First-principles data

When a surface W atom (bonded to 10 W, and to As of the adsorbate; 0.1 Å above the adsorbate-free surface's top heavy atom) beside reacted AsH3 (split into As (on W) and 3 × H (on W)) on W(110) (clean surface) (coverage 0.88 × 10¹⁴ cm⁻²) is calculated with r2SCAN ΔSCF on r2SCAN+rVV10 geometries (remark: its lab check passed, but had no case like this; other products may be lower), the core-level W 4f7/2 binding energy (from the Fermi level, calibrated to one measured line) is 31.26 eV, the core-level W 4f7/2 binding-energy shift (relative to the substrate's own line) is -0.13 eV, the initial-state part of the W 4f7/2 shift (relative to the substrate's own line) is 0.04 eV and the final-state (screening) part of the W 4f7/2 shift (relative to the substrate's own line) is -0.17 eV.